Computed values

[r2SCAN with HSE06 band edges] Pb2ZrTiO6 [R3m, rhombohedral], Rh_Zr: ZPL (h⁺ capture at q = -5) = 2.65 eV, relaxation energy for hole capture in charge state -5 = 0.63 eV, ⟨ħω⟩ (h⁺ capture, initial q = -5) = 39 meV, lower bound on the HR factor for hole capture at charge -5 = 16.2, classical hole capture barrier (q = -5) = 1.64 eV, PL FWHM (300 K, hole capture, initial charge -5) = 0.46 eV
[HSE06] α-Al2O3 [R-3c, rhombohedral], B_O (remark: a charge may not be stable): ZPL (h⁺ capture at q = +2) = 4.06 eV, relaxation energy for hole capture in charge state +2 = 2.23 eV, emission maximum assuming radiative hole capture by a center of charge +2 = 1.84 eV, PL FWHM (300 K, hole capture, initial charge +2) = 1.13 eV
[DD-RSH-CAM] Mg3CdTe4 [P-43m, cubic], Co_i, an ordered alloy (remark: a lower state may be missing; this method missed its lab check on levels): ZPL (h⁺ capture at q = +1) = 2.00 eV, relaxation energy for hole capture in charge state +1 = 0.32 eV, ⟨ħω⟩ (h⁺ capture, initial q = +1) = 25 meV, lower bound on the HR factor for hole capture at charge +1 = 12.9, classical hole capture barrier (q = +1) = 2.18 eV, emission maximum assuming radiative hole capture by a center of charge +1 = 1.68 eV
[r2SCAN+rVV10 with HSE06 band edges] α-GeSe, Bi_Se (remark: this method missed its lab check on levels): E_ZPL (electron capture, initial charge 0) = 1.10 eV, structural relaxation energy after a defect of charge 0 captures an electron = 0.19 eV, avg. phonon energy (e⁻ capture at q = 0) = 14 meV, lower bound to the Huang-Rhys S factor for electron capture at a centre in charge state 0 = 13.2, classical barrier for nonradiative electron capture in the 0 charge state = 1.13 eV, photoluminescence linewidth at room temperature for recombination of a conduction-band electron with the defect in charge state 0 = 0.23 eV
[DD-RSH-CAM] rutile TiO2 [P42/mnm], Cr on Ti's site (remark: this method missed its lab check on levels): ZPL (h⁺ capture at q = -2) = 3.36 eV, relaxation energy for hole capture in charge state -2 = 0.97 eV, ⟨ħω⟩ (h⁺ capture, initial q = -2) = 82 meV, lower bound on the HR factor for hole capture at charge -2 = 11.8, classical hole capture barrier (q = -2) = 1.48 eV, emission maximum assuming radiative hole capture by a center of charge -2 = 2.40 eV
[DD-RSH-CAM] zinc-blende AlP [F-43m], Re on Al's site: E_ZPL (electron capture, initial charge +1) = 1.46 eV, structural relaxation energy after a defect of charge +1 captures an electron = 0.13 eV, PL band maximum ħω_max for radiative capture of a CBM electron in charge state +1 = 1.33 eV, photoluminescence linewidth at room temperature for recombination of a conduction-band electron with the defect in charge state +1 = 0.19 eV
[r2SCAN with HSE06 band edges] LiNbO3-type LiTaO3, Fe_i (remark: a lower state may be missing; the guest may have taken a host atom's site): ZPL (h⁺ capture at q = +2) = 3.29 eV, relaxation energy for hole capture in charge state +2 = 0.93 eV, ⟨ħω⟩ (h⁺ capture, initial q = +2) = 69 meV, lower bound on the HR factor for hole capture at charge +2 = 13.5, classical hole capture barrier (q = +2) = 1.50 eV, PL FWHM (300 K, hole capture, initial charge +2) = 0.64 eV
[r2SCAN+rVV10 with HSE06 band edges] alpha-As2Te3 [C2/m, monoclinic], Nb_As, on the 4i site with 6 Te neighbours at a mean 2.87 Å (remark: this method missed its lab check on levels): E_ZPL (electron capture, initial charge +2) = 0.40 eV, structural relaxation energy after a defect of charge +2 captures an electron = 0.19 eV, avg. phonon energy (e⁻ capture at q = +2) = 10 meV, lower bound to the Huang-Rhys S factor for electron capture at a centre in charge state +2 = 20.3, classical barrier for nonradiative electron capture in the +2 charge state = 0.05 eV